PBEsol predicts that RuPS (P21/c) has a hole mass (harmonic mean over directions) of 0.678 m_e.
SCAN predicts that yttrium silver telluride (YAgTe2) (P-3m1) has a hole mass (harmonic mean over directions) of 0.248 m_e.
r2SCAN predicts that SiGeO4 (P21) ((2,2) superlattice) has a hole mass (harmonic mean over directions) of 2.703 m_e.
HSE06 gives SrCaAg2AsP (P-3m1) ((2,2) superlattice) a hole mass (harmonic mean over directions) of 0.094 m_e.
r2SCAN predicts that barium copper arsenide (Ba2CuAs) (Fm-3m) has a hole mass (harmonic mean over directions) of 0.312 m_e.
r2SCAN gives Mg2Zn4S4TeSe (Cm) a hole mass (harmonic mean over directions) of 0.346 m_e.
r2SCAN predicts that chalcopyrite MgSiAs2 (I-42d) has a hole mass (harmonic mean over directions) of 0.266 m_e.
LDA gives In2BrCl (P4/mmm) ((1,1) superlattice) a hole mass (harmonic mean over directions) of 0.163 m_e.
SCAN+rVV10 predicts that NbSeSH (R3m) ((1,1) superlattice) has a hole mass (harmonic mean over directions) of 0.846 m_e.
r2SCAN predicts that barium molybdenum tungsten oxide (Ba2MoWO8) (I-4) ((1,1) superlattice) (remark: doubtful) has a hole mass (harmonic mean over directions) of 3.143 m_e.
r2SCAN gives silver aluminum gallium oxide (Ag2AlGaO4) (R-3m) ((2,2) superlattice) (remark: doubtful) a hole mass (harmonic mean over directions) of 0.842 m_e.
HSE06 gives sodium strontium sulfide (Na2SrS2) (P-3m1) a hole mass (harmonic mean over directions) of 1.634 m_e.
LDA gives LiBS2 (I-42d) a hole mass (harmonic mean over directions) of 0.467 m_e, a shear modulus (Hill average) of 38.13 GPa, a Young's modulus (Hill average) of 98.51 GPa, an elastic constant C11 of 146.3 GPa, an elastic constant C12 of 38.25 GPa and an elastic constant C13 of 65.53 GPa.
PBEsol gives Sr2CaMgCd2Sb2As2 (Cm) a hole mass (harmonic mean over directions) of 0.146 m_e.
r2SCAN gives lanthanum silver gold oxide (La2AgAuO4) (P2) ((2,2) superlattice) a hole mass (harmonic mean over directions) of 0.773 m_e.
AK13 predicts that Mg2SnSiN4 (Pm) ((2,2) superlattice) (remark: doubtful) has a hole mass (harmonic mean over directions) of 1.317 m_e.